Computed values

r²SCAN+rVV10 gives a V (110) coating on LaAlO<sub>3</sub> (11−20) (rhombohedral perovskite type) an equilibrium interfacial distance d<sub>0</sub> of 1.41 Å. r²SCAN+rVV10 predicts that a Sn (100) coating on ZrO<sub>2</sub> (101) (tetragonal zirconia structure) has an equilibrium interfacial distance d<sub>0</sub> of 2.36 Å. r²SCAN+rVV10 predicts that W(110) on CoO-ended PtCoO2(01−11) (delafossite structure) has an equilibrium interfacial distance d<sub>0</sub> of 1.37 Å. r²SCAN+rVV10 predicts that a Sr (001) coating on TaN-terminated TaN (0001) (ε-TaN structure) has an equilibrium interfacial distance d<sub>0</sub> of 1.89 Å.